Simulation summary

Calculations on the band of the Si-O stretch of OH bonded to Si (the lower in wavenumber of 2 such; 3 modes per cell) at the reacting site before the step O-H* + HfCl4 → O-HfCl3* + HCl on α-quartz SiO2(10-10) with 7.6 vicinal silanols per nm² (1.3 nm² cell) with DFT (PBEsol) (remark: not checked against measurements) yield an integrated IR absorption intensity per cell, polarised along the surface normal of 18 km/mol.